[DFT (PBE)] ordered Sc0.6In0.4N in No. 139, +1.5% isotropic strain within the (001) plane: minimum optical phonon frequency ω_min at the Γ point (imaginary modes negative) = 95.15 cm^-1
[MACE-MPA-0 (machine-learned potential)] ordered Mg0.25Zn0.75Se in No. 25: minimum optical phonon frequency ω_min at the Γ point (imaginary modes negative) = 54.25 cm^-1
[SCAN] Au3Cd in Pm-3m, at 12 GPa: minimum optical phonon frequency ω_min at the Γ point (imaginary modes negative) = 88.80 cm^-1
[r2SCAN+D3(BJ)] BiF5 in No. 87: minimum optical phonon frequency ω_min at the Γ point (imaginary modes negative) = 117.2 cm^-1, average high-frequency dielectric constant = 2.549, direction-averaged n(0) = 1.597, birefringence (ne − no) = 0.019
[DFT (PBE)] wurtzite AlP in P63mc: minimum optical phonon frequency ω_min at the Γ point (imaginary modes negative) = 103.4 cm^-1
[DFT (PBE)] ordered Sc0.5Al0.5YN2 in No. 111: minimum optical phonon frequency ω_min at the Γ point (imaginary modes negative) = 135.2 cm^-1
[PET-OMat-S (machine-learned potential)] BaS in No. 194, uniaxial strain ∥ [1-100]: +1.6%: minimum optical phonon frequency ω_min at the Γ point (imaginary modes negative) = 41.75 cm^-1
[DFT (PBE)] 4H-SiC, +0.5% isotropic strain within the (0001) plane: minimum optical phonon frequency ω_min at the Γ point (imaginary modes negative) = 190.9 cm^-1
[DFT (PBEsol)] RuAl2 in Fddd: minimum optical phonon frequency ω_min at the Γ point (imaginary modes negative) = 131.7 cm^-1
[PET-OMat-S (machine-learned potential)] CdTiN2 in No. 166: minimum optical phonon frequency ω_min at the Γ point (imaginary modes negative) = -221.4 cm^-1
[DFT (PBEsol)] Cd3Se2Te in Cmc21, -1.2% uniaxial strain along [100]: minimum optical phonon frequency ω_min at the Γ point (imaginary modes negative) = 30.35 cm^-1
[PET-OMat-S (machine-learned potential)] WOs2Al in No. 225: minimum optical phonon frequency ω_min at the Γ point (imaginary modes negative) = 140.2 cm^-1
[DFT (PBEsol)] Sr2Ca2As2O in No. 44, keeping the Sr2Ca2Sb2O lattice: minimum optical phonon frequency ω_min at the Γ point (imaginary modes negative) = 52.62 cm^-1
[MACE-MPA-0 (machine-learned potential)] Mg2Mn3AlSe8 in No. 166: minimum optical phonon frequency ω_min at the Γ point (imaginary modes negative) = 64.75 cm^-1
[SevenNet-l3i5 (machine-learned potential)] ordered Li2Sn0.5Si0.5P2 in No. 38 (remark: doubtful: it relaxed to a cell whose proportions differ from the given one's by over 8%): minimum optical phonon frequency ω_min at the Γ point (imaginary modes negative) = -71.50 cm^-1
[DFT-LDA] TlLiI2 in No. 123: minimum optical phonon frequency ω_min at the Γ point (imaginary modes negative) = -83.75 cm^-1